Simulation summary

(101) face of alpha-cristobalite SiO₂ carrying 4.9 hydroxyls per square nanometre as single silanols, C atom (in a molecule with no bond to the surface; bonded to 2 H, N and C; one of 2 alike) of intact adsorbed trimethyl(pyrrolidino)silane, coverage 0.61 × 10¹⁴ cm⁻²
functional: r2SCAN ΔSCF on r2SCAN+rVV10 geometries
remark: its lab check passed, but had no case like this
C 1s BE (vs. E_vac of the adsorbate-free surface, one-point calibration to experiment): 291.21 eV